Computed values

[r²SCAN] carborundum in P63mc, no. 186, He interstitial at the C core of the vacancy-type Frank partial, 4H polytype, b = 1/4[0001], line direction ⟨11-20⟩, fault plane (0001), lowest-energy core found, one defect every 12.3 Å along the line (remark: this method missed its lab check in Si; the clean core has a lower form, which was corrected for; the core shifts or is rebuilt, so it depends on the defects' spacing): defect–dislocation binding energy at EF = EV + 0.57 eV, positive for attraction = 0.82 eV, defect–dislocation binding energy at EF = EV + 1.74 eV, positive for attraction = 0.64 eV
[r²SCAN] elemental silicon in Fd-3m, no. 227, interstitial Ru at the full screw dislocation core, Burgers vector 1/2⟨110⟩, line along ⟨110⟩, core structure: glide set, reconstructed with a double period, one defect per 15.4 Å of line (remark: this method missed its lab check): defect–dislocation binding energy at EF = EV + 0.21 eV, positive for attraction = 0.97 eV, defect–dislocation binding energy at EF = EV + 0.57 eV, positive for attraction = 0.97 eV